Calculated properties

Within DFT-r2SCAN, Be$_2$Ni$_2$RuTm [Cmmm, No. 65] is found to have a shear modulus G of 82 GPa and a modulus of elasticity of 210 GPa.
Within DFT-PBEsol, Hf$_2$NSc$_6$ [Fm$\bar{3}$m, No. 225] is found to have a shear modulus G of 13 GPa and a modulus of elasticity of 36 GPa.
Within DFT-r2SCAN, Ir4Zn2GaAl [P4/mmm] is found to have a shear modulus G of 115 GPa and a modulus of elasticity of 299 GPa.
AlInO$_6$Te [P321, No. 150] was studied in r2SCAN+rVV10, where its shear modulus G equals 95 GPa and its modulus of elasticity equals 244 GPa.
Within DFT-r2SCAN, KTaO3 [Fd-3m] is found to have a shear modulus G of 92 GPa and a modulus of elasticity of 226 GPa. As measured, KTaO3 (Pm-3m) has a shear modulus of 124 GPa and a Young's modulus of 316 GPa.
Within DFT-r2SCAN, CuOSc$_3$ [Pm$\bar{3}$m, No. 221] is found to have a shear modulus G of 74 GPa and a modulus of elasticity of 182 GPa.
Within r2SCAN+rVV10, HfOS [P213] is found to have a shear modulus G of 66 GPa and a modulus of elasticity of 173 GPa.
Within DFT-r2SCAN, ordered CaGe$_{0.75}$Si$_{0.25}$ [Pm, No. 6] is found to have a shear modulus G of 40 GPa and a modulus of elasticity of 95 GPa.
Al$_2$MgTe$_4$ [Fd$\bar{3}$m, No. 227] was studied in r2SCAN+rVV10, where its shear modulus G equals 22 GPa and its modulus of elasticity equals 57 GPa.
InSSe [P2$_1$/c, No. 14] was studied in r2SCAN+rVV10, where its shear modulus G equals 18 GPa and its modulus of elasticity equals 47 GPa.
Y5C2Te3 [P-6m2] was studied in r2SCAN+rVV10, where its shear modulus G equals 59 GPa and its modulus of elasticity equals 145 GPa.
Within DFT-PBEsol, BiHf$_2$InO$_8$ [P2, No. 3] is found to have a shear modulus G of 62 GPa and a modulus of elasticity of 163 GPa.
Ir$_2$Mg$_2$Ti [I4/mmm, No. 139] was studied in DFT-r2SCAN, where its shear modulus G equals 84 GPa and its modulus of elasticity equals 202 GPa.
Na2FeAlO4 [Pc] was studied in r2SCAN+U, where its shear modulus G equals 35 GPa and its modulus of elasticity equals 93 GPa.
ordered ZnTe$_{0.25}$S$_{0.75}$ [I$\bar{4}$2m, No. 121] was studied in DFT-r2SCAN, where its shear modulus G equals 32 GPa and its modulus of elasticity equals 84 GPa.
Within DFT-r2SCAN, L12 AlCu$_3$ is found to have a shear modulus G of 49 GPa and a modulus of elasticity of 132 GPa. In the lab, AlCu3 (bcc, Im-3m) shows a Young's modulus of 81.4 GPa (polycrystal, 873 K).